Calculated properties

PET-OMat-S (machine-learned potential) predicts that v_N× (site 4 of 5) in In₂B₃N₅ in Cm, monoclinic (30-atom supercell, elemental reference states) has a defect formation energy of 0.26 eV.
DFT-PBEsol predicts that v_N× (site 1 of 2) in CsKNiC₄N₄ in C2/c, monoclinic (44-atom supercell, elemental reference states) has a defect formation energy of 3.26 eV.
DFT-PBEsol predicts that Y_Mg× (next to 10 Mg, 1 Mn and 1 Y) in Mg₁₄YMn in P6̄m2, hexagonal (32-atom supercell, elemental reference states) has a defect formation energy of -0.06 eV.
vdW-DF-cx predicts that Alᵢ× in Ca₂Zn₄AlGe₃ in P4̄m2, tetragonal (40-atom supercell, elemental reference states) (remark: doubtful: it includes the strain energy of another functional's geometry) has a defect formation energy of 2.81 eV.
DFT-r2SCAN predicts that v_Nb× in Hf₂ZrNbN₄ in P4/mmm, tetragonal (32-atom supercell, elemental reference states) (remark: doubtful) has a defect formation energy of 0.30 eV.
r²SCAN+SOC gives a neutral N interstitial in Mg2TaPd9 in P4/mmm (24-atom cell, from the pure elements) (remark: doubtful: it includes the strain energy of another functional's geometry) a defect formation energy of 1.03 eV.
DFT-PBEsol predicts that a neutral O interstitial in PtNi6Sn in P-6m2 (24-atom cell, from the pure elements) has a defect formation energy of 1.13 eV.
SOGGA predicts that v_Ti× (site 1 of 4) in Ti₅Nb₃C₄ in Cm, monoclinic (24-atom supercell, elemental reference states) (remark: doubtful: it includes the strain energy of another functional's geometry) has a defect formation energy of 4.87 eV.